geikielite (MgTiO3) [R-3], (0001) surface, 18.5 Å film by PBEsol => surface energy γ 1.12 J m⁻²
Zn2SSe [R3m], (11-20) surface, 3.9 Å film by HSE06@PBE => theoretical Eg 3.70 eV
CdHgZn₂S₄ [Pm] by PBEsol => lattice parameter a 6.822 angstrom, lattice parameter b 3.946 angstrom, c 6.914 angstrom, mass per unit volume 5.402 g cm⁻³, mean distance to the closest neighbouring atom 2.370 angstrom, conventional unit cell angle β 109.2 degrees
GaAl₄Sb₅(100) [Imm2], 4.4 Å thick layer by r2SCAN => EA 3.71 eV
Sr2TiSnO6 [Fm-3m] by LDA (remark: doubtful: the cell and its end members may not have kept one structure) => alloy formation enthalpy from the Pm-3m parent compounds SrTiO₃ and SrSnO₃ -2.578 meV atom⁻¹
In3GaSe4 [P3m1], neutral In vacancy (site 1 of 3), 32-atom cell by PBE+D3(BJ) => mean radial displacement of the defect's first coordination shell (positive outward) -0.770 angstrom, maximum host-atom displacement 1.359 angstrom
rocksalt titanium carbide [Fm-3m], Sc(Ti), 1/16 substitution by revTPSS (remark: doubtful: it includes the strain energy of another functional's geometry) => substitution energy E_sub 1.30 eV
CoAgCu(010) [P2₁/m], 5.4 Å thick layer by PBE => surface energy γ 1.23 J m⁻²
InGaAsBi(11-20) [R3m], 11.0 Å thick layer by r2SCAN+D4 => EA 4.01 eV
Ge₄Si(100) [C2/m], 17.1 Å layer with hydrogen surface passivation by SevenNet-0 (machine-learned potential) => excess energy per unit surface area vs. the bulk and free H₂ molecules 0.252 J m⁻²
Al₂AsSb [P-4m2], neutral Al(As), 32-atom host supercell, chemical potentials taken from the elemental phases by SevenNet-l3i5 (machine-learned potential) => defect formation enthalpy ΔHf 2.15 eV
PdNiGeSi(010) [Pmc2₁], 17.7 Å thick layer by LDA => N(E) within ~0.2 eV of EF 0.373 states/eV per atom
B₃BiAsSb(11-20) [P3m1], 3.7 Å thick layer by PBEsol => ionisation energy 4.89 eV
A-type yttrium oxide(0001), 17.4 Å thick layer by PBEsol => surface energy γ 0.87 J m⁻² [experiment: Y2O3 (cubic, Ia-3): mean surface energy = 1.66 J/m² (surface enthalpy)]
Zn₂STe(11-20) [R3m], 6.1 Å thick layer by PBE0@PBE => theoretical Eg (direct) 3.490 eV
hcp nickel by r2SCAN => N(E) within ~0.2 eV of EF 1.597 states/eV per atom, mean Fermi speed 2.606 10⁵ m/s, spin polarisation near the Fermi level -82.39 %, largest single-site spin moment (m_max) 0.722 μ_B [experiment: Ni (fcc, Fm-3m): ordered moment = 0.6 μB (for Ni, 0 K, neutron diffraction)]